First-principles data

Within r2SCAN+rVV10, AgMg(110) on a VSi-terminated V3Si(001) (A15 type) substrate is found to have a separation work of 2.61 J/m², a work of adhesion W_ad (at most 2γ_metal) of 2.18 J/m², an equilibrium wetting angle θ_eq of 0 ° and a separation between the metal and substrate slabs of 2.31 Å.
Within r2SCAN meta-GGA, TaSi2/Ga2AsSb(001) is found to have an interface energy of 1.54 J/m².
Al0.75Ga0.25As0.8125P0.1875/AlAs grown on GaAs(001) was studied in HSE06+SOC, where its CBO (second layer relative to the first layer) equals -0.044 eV, its VBO (first layer relative to the second layer) equals 0.074 eV, its calculated energy gap of the first layer equals 1.941 eV and its calculated energy gap of the second layer equals 1.971 eV.
Gd2Sn2O7(110) (Fd-3m) deposited on ErNiSb(110) (F-43m) was studied in r2SCAN+rVV10 with HSE06 band edges (remark: 4f levels left out), where its VBO (film relative to the substrate) equals -3.54 eV and its CBO (film relative to the substrate) equals 0.61 eV.
Within r2SCAN+rVV10, GaP(110) (F-43m) with a SnS(100) (Pnma) overlayer is found to have an ideal work of separation (W_sep) of 0.42 J/m², a shortest distance across the interface of 2.31 Å and an interfacial dipole of -0.82 eV.
ZnSnAs2(110) (I-42d) with a Ge(110) (Fd-3m) overlayer was studied in r2SCAN+rVV10, where its ideal work of adhesion equals 1.92 J/m², its minimum film–substrate interatomic distance equals 2.43 Å and its interfacial dipole equals 0.16 eV.
NbSi2/InGaAs2(001) was studied in r2SCAN meta-GGA, where its interface energy equals 1.44 J/m².
VSi2 on Si(110), with segregated Ga was studied in r2SCAN meta-GGA, where its interface energy equals 1.58 J/m².
RuO2 on BeTe(110) was studied in r2SCAN with HSE06 band edges (remark: this method failed a lab check: a barrier's change between two contacts on one III–V crystal; this method failed a lab check: a barrier's change between two nitrides or other such compounds on Si or Ge), where its Schottky barrier to the conduction band equals 2.16 eV and its Schottky barrier to the valence band equals 0.25 eV.
In0.625Al0.375As/AlAs0.5Sb0.5 on InP(001) was studied in HSE06+SOC, where its CBO (second layer relative to the first layer) equals 0.573 eV, its VBO (first layer relative to the second layer) equals -0.156 eV, its calculated energy gap of the first layer equals 1.149 eV and its calculated energy gap of the second layer equals 1.566 eV.
Nb3Ir/Si(110) was studied in r2SCAN meta-GGA, where its interface energy equals 0.38 J/m².
Within r2SCAN with HSE06 band edges, ScNi5/AlN(0001) (remark: this method failed its lab check) is found to have a Schottky barrier to the conduction band of 3.13 eV and a Schottky barrier to the valence band of 2.48 eV.